We ran r²SCAN on the B-H pair (interstitial B and interstitial H) in copper (No. 225) (108-atom host supercell) (remark: not checked against measurements; the lone B has another site of nearly the same energy) and found that its E_b of the most stable configuration found (E_b > 0 for attraction) is 0.010 eV.